DFT results

Within DFT-PBE, CoIr$_{2}$LaSi$_{2}$ (Cmmm) is found to have a D$_{calc}$ of 10.98 g/cm3, an energy above the convex hull of competing phases of 21 meV per atom, a cohesive energy of 6.36 eV/atom and a density of states at the Fermi level of 0.38 per eV per atom.
Within DFT-r2SCAN, HgNb$_{3}$S$_{6}$ (P$\bar{6}$m2) is found to have a D$_{calc}$ of 5.30 g/cm3, an energy above the convex hull of competing phases of 39 meV per atom, a cohesive energy of 4.81 eV/atom and a density of states at the Fermi level of 0.50 per eV per atom.